Within LDA, HfZrBr2Cl6 (P1) is found to have a highest zone-center phonon frequency of the computed cell of 402.8 1/cm.
Within GGA-PBE, TaNbO5 (Cm) is found to have a highest zone-center phonon frequency of the computed cell of 949.3 1/cm and a mixing energy relative to Ta₂O₅ and Nb₂O₅ in the C2/m structure of 1.951 meV atom⁻¹.
Within PET-OMat-S (machine-learned potential), rock-salt ScP (Fm-3m) is found to have a highest zone-center phonon frequency of the computed cell of 309.8 1/cm.
Li₂BiNbO₆ (C2/m, No. 12) was studied in SevenNet-0 (machine-learned potential), where its highest zone-center phonon frequency of the computed cell equals 709.7 1/cm.
ordered In₀.₇₅Ga₀.₂₅P₀.₂₅Sb₀.₂₅As₀.₅ (Pm, No. 6) was studied in r²SCAN, where its highest zone-center phonon frequency of the computed cell equals 312.2 1/cm and its mixing energy relative to In₃GaPAs₃ and In₃GaPSb₃ in the Pmm2 structure equals 16.16 meV atom⁻¹.
Within Tersoff (force field), silicon (Si) (Cmcm, No. 63) is found to have a highest zone-center phonon frequency of the computed cell of 536.1 1/cm.
ordered LaPd₂As₀.₅P₁.₅ (Amm2, No. 38) was studied in SevenNet-0 (machine-learned potential), where its highest zone-center phonon frequency of the computed cell equals 307.6 1/cm and its mixing energy relative to LaPd₂As₂ and LaPd₂P₂ in the I4/mmm structure equals -6.004 meV atom⁻¹.
Within GGA-PBEsol, ordered Sc₀.₅Al₀.₅N (P-4m2, No. 115) is found to have a highest zone-center phonon frequency of the computed cell of 660.9 1/cm and a mixing energy relative to AlN and ScN in the F-43m structure of 100.8 meV atom⁻¹.
BiSbAsPO8 (Pm) was studied in SevenNet-l3i5 (machine-learned potential), where its highest zone-center phonon frequency of the computed cell equals 960.9 1/cm.
BaSrZrSnO₆ (Pmmm, No. 47) was studied in GGA-PBEsol, where its highest zone-center phonon frequency of the computed cell equals 779.0 1/cm.
ordered Sc₃Ta₀.₅Nb₀.₅O₇ (C2, No. 5) was studied in MACE-MPA-0+D3(BJ) (machine-learned potential), where its highest zone-center phonon frequency of the computed cell equals 915.0 1/cm.
Within GGA-PBE, LiY₃S₃Te₂ (P-62m, No. 189) is found to have a highest zone-center phonon frequency of the computed cell of 425.7 1/cm.
ordered ScNbAl₁.₅Ga₀.₅Sb₂ (Cm, No. 8) was studied in MACE-MPA-0 (machine-learned potential), where its highest zone-center phonon frequency of the computed cell equals 284.4 1/cm and its mixing energy relative to ScNbGa₂Sb₂ and ScNbAl₂Sb₂ in the Amm2 structure equals 5.813 meV atom⁻¹.
Within SevenNet-l3i5+D3(BJ) (machine-learned potential), Al₃BP₄ (P-43m, No. 215) is found to have a highest zone-center phonon frequency of the computed cell of 569.2 1/cm and a mixing energy relative to BP and AlP in the F-43m structure of 73.46 meV atom⁻¹.
Ga₆P₅N (Cm, No. 8) was studied in r²SCAN, where its highest zone-center phonon frequency of the computed cell equals 627.2 1/cm and its mixing energy relative to GaP and GaN in the R-3m structure equals 25.04 meV atom⁻¹.
Within GGA-PBEsol, Ca2TiSnO6 (P4/mmm) is found to have a highest zone-center phonon frequency of the computed cell of 843.4 1/cm.